Computed values

When the reaction O-SiH(NMe2)2* + tBuOH → O-SiH(NMe2)(OtBu)* + HNMe2 (co-reactant's ligand exchange; following O-H* + SiH(NMe2)3 → O-SiH(NMe2)2* + HNMe2; the grafted Si is bonded to one O of the surface) on α-cristobalite SiO2(101) surface with 4.9 single silanol groups/nm² (1.63 nm² supercell) is calculated with HSE06-D3(BJ)//r2SCAN+rVV10 with a ωB97M-V cluster correction (remark: r2SCAN+rVV10 missed its lab check on barriers; a higher saddle may lie on the way), the intrinsic activation energy (adsorbed state to transition state) is 1.29 eV, the transition-state energy relative to the separated reactants is 0.41 eV, the reverse barrier from the adsorbed products is 1.24 eV and the overall barrier height including desorption, max(E_j − E_i) over all states i and later states j is 1.29 eV.